DFT results

Crystal	Method	Remark	Reaction barrier referenced to the separately adsorbed reactants [eV]
Al(CH3)3F* + MoF5* → Al(CH3)2F* + Mo(CH3)F5* on Mo(321)	r2SCAN+rVV10//rev-vdW-DF2	the same calculation in rev-vdW-DF2 missed its lab check; a bond is so stretched that an adsorbate may be little more than its pieces; the barrier may be far too high, as the path may not begin at the reactant's lowest pose; only an estimate, as no saddle converged	1.10